low-density a-InGaZnO$_{4}$ model with ρ = 5.24 g·cm⁻³, In atom (neighbours O at 2.01, 2.07, 2.10 and 2.11 Å; nearest metal Zn at 3.02 Å; 4.81 Å from the defect) at an O vacancy holding one H (charge 0; as H on metal; the missing O was bonded to 2 In and 2 Zn; nearest metals Zn at 1.8 Å, Zn at 2.0 Å, Ga at 3.3 Å, In at 3.3 Å and In at 3.4 Å) by HSE06 on r2SCAN geometries (remark: a learned potential made the glass; it may ionize in a larger cell; this form is never the stable one in HSE06) -> s-orbital spin population in the atom's PAW sphere 0.002 electrons, α minus β p-electron population in the atom's PAW sphere 0.000 electrons, net spin of d character in the atom's projector augmented-wave sphere 0.000 electrons